Calculated properties

wurtzite AlN (P63mc) by PBEsol on HSE06 bands+SOC -> directionally averaged electron mobility at 300 K 803.2 cm2/V·s, electron mobility in the ab plane at 300 K 928.5 cm2/V·s, electron mobility along the c axis at 300 K 552.6 cm2/V·s, longitudinal electron mobility (parallel to stress, 300 K) 928.5 cm2/V·s, average electron mobility perpendicular to the stress at 300 K 740.6 cm2/V·s, hole mobility μh at 300 K (averaged over directions) 68.80 cm2/V·s [measured: electron mobility 426 cm²/(V s), hole mobility 14 cm²/(V s) (wurtzite, 300 K, intrinsic)]
GaBP2 (P3m1) by LDA -> Voigt–Reuss–Hill shear modulus 86.04 GPa, E_VRH 207.1 GPa, stiffness matrix element C11 228.4 GPa, stiffness matrix element C12 54.03 GPa, stiffness matrix element C13 41.82 GPa
fluorite-type LaH2 (Fm-3m), +3% biaxial strain in the (001) plane, other dimensions held by PBE (remark: without LO-TO splitting) -> maximum zone-center phonon frequency (no LO-TO splitting) 888 cm⁻¹
Ca3BN3 (P4/mmm), -3.6% biaxial strain in the (001) plane by SevenNet-l3i5 (machine-learned potential) -> strain energy 19.00 meV per atom, mean biaxial stress (tension positive) -5.984 GPa